clean (0001) surface of ruthenium, N atom (bonded to 2 C and Si, and to Ru of the surface; one of 2 alike) of intact adsorbed SiMe2(NMe2)2, 0.99 nm⁻² coverage by r2SCAN ΔSCF on r2SCAN+rVV10 geometries (remark: its lab check passed, but had no case like this) -> binding energy of the N 1s photoemission line (zero at the Fermi level, calibrated using one measured line) 399.73 eV
α-cristobalite SiO2(101) with 4.9 single silanols per nm², N atom (in C6H20InN3; bonded to 2 C and In; accepting an H bond from O) of reacted In(NMe2)3 (turned into C6H20InN3 (with H2 from the slab, on O)), coverage 0.61 per nm² by PBEsol ΔSCF on r2SCAN+rVV10 geometries (remark: its lab check passed, but had no case like this; other products may be lower) -> nitrogen 1s ionisation energy referred to the adsorbate-free surface's vacuum level after calibration against a single measured line 404.25 eV
amorphous Al2O3 with 7.2 F per nm², N atom (bonded to 2 C and Si, and to Al of the surface) of intact adsorbed SiMe3(NMe2), coverage 0.90 per nm² by r2SCAN ΔSCF on r2SCAN+rVV10 geometries (remark: its lab check passed, but had no case like this; one small patch, and a learned potential made the glass; the surface is metastable, as it has a lower form; a bond of the surface opens) -> nitrogen 1s ionisation energy referred to the adsorbate-free surface's vacuum level after calibration against a single measured line 406.12 eV
Si(100)-(2×1), with one H on each dimer atom, N atom (in C2H6N; bonded to 2 C, and to Si of the surface) of the adsorbed product of the step Si-H* + HfCp(NMe2)3 → Si-NMe2* + HfH(C5H5)(NMe2)2, coverage 0.85 per nm² by HSE06 ΔSCF on r2SCAN+rVV10 geometries (remark: the product may have lower forms) -> nitrogen 1s ionisation energy referred to the adsorbate-free surface's vacuum level after calibration against a single measured line 402.83 eV
clean (111) surface of rhodium, N atom (bonded to 2 C and Ta; one of 2 alike) of intact adsorbed Ta(NMe2)5, 1.01 nm⁻² coverage by PBEsol ΔSCF on r2SCAN+rVV10 geometries (remark: its lab check passed, but had no case like this; at best metastable, as a reacted form is lower; the hole is probably overscreened in this small cell; a charge-transfer final state, so the main line may lie higher) -> binding energy of the N 1s photoemission line (zero at the Fermi level, calibrated using one measured line) 398.01 eV
amorphous Si3N4 with NH2 and NH surface densities of 4.3 and 4.3 nm⁻², respectively, surface N atom (bonded to 2 Si, and to C of the adsorbate; 2.5 Å below the adsorbate-free surface's top heavy atom) beside reacted C2H4 (inserted into a surface Si-N bond), 0.86 nm⁻² coverage by PBEsol ΔSCF on r2SCAN+rVV10 geometries (remark: its lab check passed, but had no case like this; one small patch, and a learned potential made the glass; the surface is metastable, as it has a lower form; other products may be lower) -> nitrogen 1s ionisation energy referred to the adsorbate-free surface's vacuum level after calibration against a single measured line 401.45 eV, N 1s chemical shift referenced to the substrate's own N 1s line 0.29 eV
AlN(10-10), with one NH2 on each top Al and one H on each top N, surface N atom (bonded to 2 H and Al, and to Al of the adsorbate; donating 2 H bonds to N; level with the adsorbate-free surface's top heavy atom) beside the adsorbed product of the step N-H* + AlCl3 → N-AlCl2* + HCl, coverage 1.08 per nm² by r2SCAN ΔSCF on r2SCAN+rVV10 geometries (remark: its lab check passed, but had no case like this; the product may have lower forms) -> nitrogen 1s ionisation energy referred to the adsorbate-free surface's vacuum level after calibration against a single measured line 402.87 eV, N 1s chemical shift referenced to the substrate's own N 1s line 2.00 eV, initial-state part of BE(N 1s) − BE(substrate N 1s) 0.99 eV, N 1s core-level shift from the substrate line (final-state part only) 1.01 eV
TaN(001)/a-Al2O3/TaN(001) MIM structure with 4.8 added oxygen atoms per nm², mean line of the regular N atoms inside the electrode in a stack by PBEsol ΔSCF on r2SCAN geometries (remark: one small model of the interface; the stack has a lower, rebuilt form) -> nitrogen 1s photoelectron binding energy E_b below the Fermi level, calibrated to one experimental reference line 398.43 eV